DFT results

rhombohedral GaAlSb₂ (R3m), (011̄5) face by r2SCAN (remark: may be polar) -> surface energy 0.77 J m⁻²
trigonal SrGaSnH (P3m1), (011̄1) face by r2SCAN+rVV10 (remark: may be polar) -> surface energy 0.92 J m⁻²